First-principles data

Crystal & System & Functional & Remark & d(W–Ti), mean over bonds between added atoms and substrate [angstrom] \\
\hline
body-centred cubic tungsten (100) surface carrying one titanium adatom per surface cell & slab cell with in-plane area A = 161 Å^2 & r2SCAN meta-GGA & the bare face reconstructs in this cell & 2.73 \\